DFT results

At the ωB97M-V//ωB97X-D3(BJ) level, the process IrO2I2(g) + e⁻ → IrO2I(g) + I⁺(g) + 2e⁻ (remark: not checked against measurements; includes a large, rough spin-orbit shift) shows a reaction threshold energy from thermochemistry at 0 K of 10.74 eV.